First-principles data

defect chalcopyrite CdIn2Te4, on the r2SCAN+rVV10 structure by DD-RSH-CAM with spin-orbit coupling -> calculated least direct gap 1.61 eV [measured: smallest direct gap 1.25 eV (293 K, unpolarized, optical absorption)]
alpha-MnSO4 by rev-vdW-DF2 -> calculated least direct gap 2.33 eV